{"compound": "ZrV3O9", "space_group": "C2/c", "method": "a symmetry test for piezoelectricity", "maximum energy harvesting figure of merit e31,f²/ε [GPa]": 0.0, "hydrostatic piezoelectric coefficient d_h [pC/N]": 0.0, "highest piezoelectric charge constant in shear [pC/N]": 0.0, "max. thickness-shear k² [%]": 0.0}
{"compound": "Ca2FeO3Br", "space_group": "P4/nmm", "method": "a symmetry test for piezoelectricity", "maximum energy harvesting figure of merit e31,f²/ε [GPa]": 0.0, "hydrostatic piezoelectric coefficient d_h [pC/N]": 0.0, "highest piezoelectric charge constant in shear [pC/N]": 0.0, "max. thickness-shear k² [%]": 0.0}